RbAuI₃ (C2/m, no. 12), (100) surface, 17.6 Å film / r2SCAN / VBM depth below vacuum: 5.3 eV
HfSiTe (P4/nmm, no. 129), (100) surface, 3.7 Å film / PBE / workfunction: 4.4 eV
CoAg (R3̄m, no. 166) / revPBE / calculated band gap Eg: 0.0 eV
Ti2NbN3 (Immm), (001) surface, 9.1 Å film / r2SCAN (remark: doubtful: it includes the strain energy of another functional's geometry) / E_surf: 2.8 J/m^2
LuAl3O6 (R3), neutral Lu vacancy, 40-atom cell, from the pure elements / PBEsol (remark: doubtful) / ΔEf: 13.0 eV
rutile-type IrO₂, neutral O vacancy (VO), 24-atom cell / PBEsol / average outward displacement of the defect's nearest neighbors: -0.133 angstrom / greatest distance moved by any host atom: 0.208 angstrom
GaAlAsSb (R3m, no. 160), neutral Ga vacancy (VGa), under +0.8% of biaxial strain in the (0001) plane (on the ordered crystal's own axes), 28-atom cell, from the pure elements / r2SCAN (remark: doubtful) / ΔEf: 2.8 eV
GaAlAs₂ (P3m1, no. 156), neutral Al vacancy (VAl) (site 1 of 2), under +2.4% of biaxial strain in the (0001) plane, 32-atom cell, from the pure elements / PBE / ΔEf: 3.6 eV
AlIn (P4/mmm), (101) surface, 7.7 Å film / PET-OMat-S (machine-learned potential) / E_surf: 0.3 J/m^2
GaAl₂PSbAs (P1, no. 1) / r2SCAN (remark: doubtful) / effective mass of electrons: 0.36 m0
NiZnSn₂, film with its surfaces parallel to the (101̄0) planes, about 7 Å thick, with In for the outermost Sn / PBEsol (remark: doubtful) / DOS within ~0.2 eV of EF: 0.558 states/eV per atom
Ni₂GeSi (Pmc2₁, no. 26), (010) surface, 16.9 Å film / r2SCAN (remark: doubtful: it includes the strain energy of another functional's geometry) / E_surf: 2.2 J/m^2
NbMo3CN3 (P3m1), neutral Nb-on-Mo antisite (site 1 of 3), 32-atom cell / LDA (remark: doubtful: the average over energy may be far from the value at the Fermi level itself, and can even change the other way) / DOS within ~0.4 eV of EF: 0.348 states/eV per atom
SnGeC2Si8 (Cm) / PET-OMat-S (machine-learned potential) / shear modulus (VRH average): 51.27 GPa / E_Hill: 129.1 GPa / ω_max(Γ) of the simulation cell: 655.7 cm⁻¹ / Poisson's ratio (Voigt–Reuss–Hill average): 0.259 / empirically predicted hardness HV: 7.741 GPa / isotropic aggregate VP: 6.767 km s⁻¹
PbSiC₂ (P4̄m2, no. 115), In-for-Pb substitution (InPb), 1 in 8 / PBE (remark: doubtful) / net spin magnetisation per cell: 0.002 Bohr magnetons / largest on-site spin moment: 0.000 Bohr magnetons
CoAl (R3̄m, no. 166), (112̄0) surface, 6.8 Å film / PBE / nearest-neighbor distance averaged over all atoms: 2.434 angstrom / extent of the slab's atomic coordinates along the surface normal: 5.542 angstrom / smallest interatomic separation: 2.356 angstrom
Hf₂ZrS₂Se₂Te₂ (C2, no. 5) / PET-OMat-S (machine-learned potential) (remark: doubtful: it includes the strain energy of another functional's geometry) / formation energy per atom: -1.3 eV atom⁻¹
Ga4Sb3As (P-43m) / PBEsol / mean atomic volume: 27 Å^3/atom
CdP₂SnS₆ (R3̄, no. 148), nanosheet, 1 layer / HSE06@PBE / VBM depth below vacuum: 6.1 eV
W₆PS₅Se₆, nanosheet, middle pair / PBE / lattice constant a: 11.35 angstrom / thickness t measured between outermost atomic centres: 3.238 angstrom / minimum P–P separation: 5.672 angstrom
CoNiSi₄ (R3̄m, no. 166), Ga-for-Si substitution (GaSi) (10-fold site), 1 in 16 / LDA / DOS within ~0.4 eV of EF: 0.218 states/eV per atom
PtCdSb₃ (I4mm, no. 107), nanosheet, 2 layers / PBE+D3(BJ) / nearest-neighbor distance averaged over all atoms: 2.823 angstrom / thickness t measured between outermost atomic centres: 13.84 angstrom / mean interlayer distance: 8.180 angstrom
HfZrCN (R3m, no. 160), Pb-for-Zr substitution (PbZr), 6.25% Pb / r2SCAN / DOS within ~0.4 eV of EF: 0.170 states/eV per atom
In₂SeS (P3m1, no. 156), nanosheet, 3 layers / r2SCAN+D3(BJ) (remark: doubtful) / VBM depth below vacuum: 6.0 eV